Simulation summary

We ran r2SCAN+rVV10//rev-vdW-DF2 on the reaction Ru(CH2C(CH)CH2)(CO)3* → Ru(CO)3* + CH2C(CH)CH2* on Ru(0001) precovered with 12.6 O per nm² (surface cell area 1.59 nm²) (remark: the same calculation in rev-vdW-DF2 missed its lab check on clean surfaces' barriers; the barrier may be too high, as the path starts above the reactants' lowest state) and found that its activation barrier from the adsorbed reactant is 1.22 eV and its reverse activation barrier from the separately adsorbed products is 2.21 eV.
We ran RPBE//rev-vdW-DF2 on the dissociation of adsorbed SiH2Cl2 to adsorbed SiHCl2 and H on Sc/Si-terminated ScSi(010) (unit cell with c < a < b) (remark: a much lower path may exist; it probably has a faster way to split; DFT didn't follow the whole path; a reactant or product has no intact minimum) and found that its activation barrier from the adsorbed reactant is 1.63 eV and its energy of the transition state relative to the gas-phase reactant is 0.06 eV.
When the reaction Ru(EtCp)2* → Ru(cyclo[C(CHCH3)CHCHCHCH])(EtCp)* + H* on Al-terminated RuAl(100) precovered with 6.2 CH3 per nm² (1.61 nm² cell) is calculated with RPBE//rev-vdW-DF2 (remark: the reactant is unbound in this method, so this means little), the activation barrier from the adsorbed reactant is 1.68 eV.
We ran rev-vdW-DF2 on the reaction Al(CH3CH(CH2)CH3)(hfac)* → Al(hfac)* + CH3CH(CH2)CH3* on Al/Cu-terminated θ-CuAl2(101) (hfac: hexafluoroacetylacetonate) (remark: this method missed its lab check) and found that its activation barrier from the adsorbed reactant is 0.87 eV.
When the dissociation of adsorbed SiHF into adsorbed SiH and F on Ir(100) is calculated with optB88-vdW//rev-vdW-DF2 (remark: the same calculation in rev-vdW-DF2 missed its lab check), the activation barrier from the adsorbed reactant is 1.39 eV.
When the reaction Rh(acac)(cod)* → Rh(acac)* + cod* on Rh(111) precovered with 7.6 O per nm² (1.57 nm² cell, acac: acetylacetonate, cod: 1,5-cyclooctadiene) is calculated with rev-vdW-DF2 (remark: this method missed its lab check on clean surfaces' barriers; the layer rearranges into a higher form than its reference, and a lower one may exist; the layer has a lower arrangement that the search missed; the search may have missed a lower arrangement of the layer; only an estimate, as no saddle converged), the activation barrier from the adsorbed reactant is 1.35 eV.
When the reaction MoOBr* → MoBr* + O* on Si-terminated Mo3Si(110) precovered with 17.7 Si per nm² (1.35 nm² cell) is calculated with r2SCAN+rVV10//rev-vdW-DF2 (remark: the same calculation in rev-vdW-DF2 missed its lab check on clean surfaces' barriers; the surface itself rearranges; the saddle has no imaginary mode on a rigid slab; the search may have missed a lower arrangement of the layer), the activation barrier from the adsorbed reactant is 0.71 eV.
When surface reaction Al(CH3)ClF* → AlClF* + CH3* over Al-terminated D0_23-ZrAl3(110) is calculated with r2SCAN+rVV10//rev-vdW-DF2 (remark: the same calculation in rev-vdW-DF2 missed its lab check; the top lies below the separated reactants or products), the activation barrier from the adsorbed reactant is 0.35 eV and the energy of the transition state relative to the gas-phase reactant is -1.83 eV.
We ran r2SCAN+rVV10//rev-vdW-DF2 on the reaction HfH(NH2)CpCl2* → HfH(NH2)Cl2* + (Cp)* on Hf/N-terminated HfN(100) (remark: the same calculation in rev-vdW-DF2 missed its lab check) and found that its activation barrier from the adsorbed reactant is 0.85 eV.
We ran RPBE//rev-vdW-DF2 on Cl transfer to the surface (SiCl4* → SiCl3* + Cl*) on the Si-terminated (112) slab of tetragonal MoSi2 with a preadsorbed Br layer of 6.5 atoms nm⁻² (surface cell area 1.24 nm²) (remark: the surface itself rearranges; the layer has a lower arrangement that the search missed; the layer rearranges into a higher form than its reference, and a lower one may exist; the reactant is unbound in this method, so this means little) and found that its activation barrier from the adsorbed reactant is 3.36 eV.
When MoCl4* → MoCl3* + Cl* on Mo(321) precovered with 7.2 CH3/nm² (surface cell area 1.11 nm²) is calculated with r2SCAN+rVV10//rev-vdW-DF2 (remark: the same calculation in rev-vdW-DF2 missed its lab check on clean surfaces' barriers; the layer rearranges into a higher form than its reference, and a lower one may exist; an adsorbed state may be short-lived; the saddle has no imaginary mode on a rigid slab; the search may have missed a lower arrangement of the layer), the activation barrier from the adsorbed reactant is 0.31 eV.
When the reaction TiCp2* → Ti(Cp)* + (Cp)* on Si/Ti-terminated Ti5Si3(0001) is calculated with r2SCAN+rVV10//rev-vdW-DF2 (remark: the same calculation in rev-vdW-DF2 missed its lab check; run without spin, with rev-vdW-DF2's change with spin added; the program warned about an electronic state), the activation barrier from the adsorbed reactant is 0.68 eV.
When the dissociation of adsorbed CH2N(CH2)CH2 into adsorbed CH2N(CH)CH2 and H on Pt(111) is calculated with optB88-vdW//rev-vdW-DF2 (remark: the same calculation in rev-vdW-DF2 missed its lab check), the activation barrier from the adsorbed reactant is 1.70 eV.
When the reaction cyclo[CH(SiH2)CHCHCHCH]* → (Cp)* + SiH2* on Co/Si-terminated CoSi2(110) is calculated with r2SCAN+rVV10//rev-vdW-DF2 (remark: the same calculation in rev-vdW-DF2 missed its lab check), the activation barrier from the adsorbed reactant is 0.69 eV.
We ran optB88-vdW//rev-vdW-DF2 on the dissociation of adsorbed AlH(CH3)2 into adsorbed Al(CH3)2 and H on Al/Sc-terminated Al3Sc(111) with 5.2 preadsorbed I atoms per nm² (surface cell area 1.16 nm²) (remark: the same calculation in rev-vdW-DF2 missed its lab check on clean surfaces' barriers; an adsorbed state may be short-lived) and found that its activation barrier from the adsorbed reactant is 0.10 eV.
We ran optB88-vdW//rev-vdW-DF2 on the reaction SiH3CH3* → CH3* + SiH3* on Ni/Si-terminated NiSi(111) precovered with 5.2 CH3 per nm² (1.16 nm² cell) (remark: the same calculation in rev-vdW-DF2 missed its lab check on clean surfaces' barriers; the barrier may be too high, as the path starts above the reactants' lowest state; the layer rearranges into a higher form than its reference, and a lower one may exist) and found that its activation barrier from the adsorbed reactant is 1.91 eV, its reverse activation barrier from the separately adsorbed products is 1.37 eV and its energy of the transition state relative to the gas-phase reactant is 1.55 eV.
When the reaction CH2* → CH* + H* on Al/Ir-terminated IrAl(110) precovered with 5.9 Al(CH3) per nm² (1.02 nm² cell) is calculated with optB88-vdW//rev-vdW-DF2 (remark: the same calculation in rev-vdW-DF2 missed its lab check on clean surfaces' barriers; the layer rearranges into a higher form than its reference, and a lower one may exist), the activation barrier from the adsorbed reactant is 0.77 eV and the energy of the transition state less that on the clean surface, both relative to the gas is 1.04 eV.
We ran r2SCAN+rVV10//rev-vdW-DF2 on SiH2F2* scission to SiHF2* + H* on Si-terminated ZrSi2 (021) (axis convention c < a < b) (remark: the same calculation in rev-vdW-DF2 missed its lab check; DFT didn't follow the whole path) and found that its activation barrier from the adsorbed reactant is 0.21 eV and its energy of the transition state relative to the gas-phase reactant is -0.16 eV.
When splitting of chemisorbed CH3N(CH3)CH2CH2NCH3 into adsorbed CH3N(CH3)CH2CHNCH3 and a hydrogen adatom on Al-terminated NiAl(100) is calculated with optB88-vdW//rev-vdW-DF2 (remark: the same calculation in rev-vdW-DF2 missed its lab check), the activation barrier from the adsorbed reactant is 0.86 eV.
When dissociation of adsorbed SiH2I2 into SiHI2* and H* on Si-terminated NiSi2(111) bearing 7.8 CO per nm² (surface cell area 1.15 nm²) is calculated with rev-vdW-DF2 (remark: this method missed its lab check on clean surfaces' barriers; the surface itself rearranges; the layer rearranges into a lower form than its reference; the layer has a lower arrangement that the search missed; counts from the reactant's rearranged layer; the top may be too high, as its layer is in a higher form than the reactant's; the layer is metastable), the activation barrier from the adsorbed reactant is 0.98 eV.
We ran rev-vdW-DF2 on the step cyclo[CH(SiI2)CHCHCHCH]* → cyclo[CH(SiI)CHCHCHCH]* + I* on silicon-terminated HfSi(210) (axes b < c < a) (remark: this method missed its lab check) and found that its activation barrier from the adsorbed reactant is 0.02 eV.
When Cu(C2H5)(ads) → Cu(C2H4)(ads) + H(ads) on Al/Cu-terminated η2-CuAl(001) in the b < c < a axis setting is calculated with rev-vdW-DF2 (remark: this method missed its lab check; the barrier may be too low, as DFT didn't follow the whole path), the activation barrier from the adsorbed reactant is 0.97 eV.
We ran optB88-vdW//rev-vdW-DF2 on the reaction Al(C2H5)(EtCp)* → Al(EtCp)* + C2H5* on Al-terminated Ni2Al3(10-11) (remark: the same calculation in rev-vdW-DF2 missed its lab check; an adsorbate's ring lies on the surface, and has nearly left its metal; the barrier may be too low, as DFT didn't follow the whole path; the barrier may be far too high, as the path may not begin at the reactant's lowest pose) and found that its activation barrier from the adsorbed reactant is 0.58 eV.
We ran optB88-vdW//rev-vdW-DF2 on the dissociation of adsorbed AlH2(Me-amd) into adsorbed AlH2 and adsorbed Me-amd on Cu(111) (Me-amd: N,N'-dimethylacetamidinate) (remark: the same calculation in rev-vdW-DF2 missed its lab check; DFT didn't follow the whole path) and found that its activation barrier from the adsorbed reactant is 0.65 eV.
We ran r2SCAN+rVV10//rev-vdW-DF2 on the reaction Ti(N(CH3)2)3(Cp)* → Ti(N(CH3)2)2(Cp)* + N(CH3)2* on Si-terminated C54-TiSi2(111) precovered with 3.3 N(CH3)2 per nm² (surface cell area 1.82 nm²) (remark: the same calculation in rev-vdW-DF2 missed its lab check on clean surfaces' barriers) and found that its activation barrier from the adsorbed reactant is 1.88 eV and its energy of the transition state relative to the gas-phase reactant is 1.13 eV.
When the reaction Si3H8* → SiH3SiHSiH3* + H* on Ru/Si-terminated CsCl-type RuSi(110) precovered with 7.2 Cl per nm² (0.97 nm² cell) is calculated with r2SCAN+rVV10//rev-vdW-DF2 (remark: the same calculation in rev-vdW-DF2 missed its lab check on clean surfaces' barriers; the surface itself rearranges; the layer rearranges into a higher form than its reference, and a lower one may exist; it may split as it lands; the barrier may be too high, as the path starts above the reactants' lowest state), the activation barrier from the adsorbed reactant is 1.07 eV.
We ran r2SCAN+rVV10//rev-vdW-DF2 on the reaction Si2Cl6* → 2 SiCl3* on Co/Si-terminated CoSi(100) precovered with 6.8 Cl per nm² (surface cell area 1.17 nm²) (remark: the same calculation in rev-vdW-DF2 missed its lab check on clean surfaces' barriers; the energy of spin polarization is rev-vdW-DF2's; the layer rearranges into a higher form than its reference, and a lower one may exist; only an estimate, as no saddle converged; the slab's lower magnetic state isn't used) and found that its activation barrier from the adsorbed reactant is 3.85 eV and its energy of the transition state relative to the gas-phase reactant is 3.34 eV.
We ran r2SCAN+rVV10//rev-vdW-DF2 on HCO* → CH* + O* on Al/Co-terminated CoAl(110) with 3.3 preadsorbed Al(CH3) per nm² (surface cell area 0.91 nm²) (remark: the same calculation in rev-vdW-DF2 missed its lab check on clean surfaces' barriers; the energy of spin polarization is rev-vdW-DF2's; the program warned about an electronic state; the slab's lower magnetic state isn't used) and found that its activation barrier from the adsorbed reactant is 0.55 eV, its reverse activation barrier from the separately adsorbed products is 1.41 eV and its energy of the transition state less that on the clean surface, both relative to the gas is -0.01 eV.
When cleavage of RhCl(CO)2* into Rh(CO)2* and Cl* on RhAl(110) with Al/Rh termination and 5.9 preadsorbed Cl per nm² (surface cell area 1.01 nm²) is calculated with rev-vdW-DF2 (remark: this method missed its lab check on clean surfaces' barriers; an adsorbed state may be short-lived; the saddle has no imaginary mode on a rigid slab; the top lies below the separated reactants or products), the activation barrier from the adsorbed reactant is -0.03 eV.
When the reaction Ta((CH3)3CN)(N(CH3)2)2* → Ta((CH3)3CN)(N(CH3)2)* + N(CH3)2* on N-terminated ε-TaN(10-11) is calculated with r2SCAN+rVV10//rev-vdW-DF2 (remark: the same calculation in rev-vdW-DF2 missed its lab check), the activation barrier from the adsorbed reactant is 1.08 eV.
We ran optB88-vdW//rev-vdW-DF2 on the reaction MoO(OH)Br2* → MoOBr2* + OH* on Si-terminated Mo5Si3(110) (remark: the same calculation in rev-vdW-DF2 missed its lab check) and found that its activation barrier from the adsorbed reactant is 0.32 eV.
When the reaction Mo(NH2)(HI)I2* → Mo(NH2)I2* + HI* on Mo/N-terminated β-Mo2N(001) is calculated with RPBE//rev-vdW-DF2 (remark: close to its periodic image, so may depend on the cell's size), the activation barrier from the adsorbed reactant is 0.10 eV.